First-principles data

- ZnHfO3 (space group R3c): PBEsol (remark: without LO-TO splitting) highest zone-center phonon frequency 745 cm-1
- calcium lead sulfide Ca2PbS3 (space group P-3m1, no. 164): LDA calculated smallest direct gap 1.950 eV
- strontium gold phosphide Sr2AuP (space group R3m, no. 160): PBEsol0 calculated smallest direct gap 1.625 eV
- strontium aluminum carbide SrAl2C2 (space group P-3m1, no. 164): PET-OMat-S (machine-learned potential) shear modulus (Hill average) 94.40 GPa, Young's modulus (Hill average) 218.5 GPa, elastic constant C11 246.8 GPa, elastic constant C12 51.00 GPa, elastic constant C13 37.79 GPa, elastic constant C33 214.2 GPa